PET-OMAD-S (machine-learned potential) predicts that InB2As2Sb (Imm2) has a cell volume per atom of 18.7 Å^3/atom.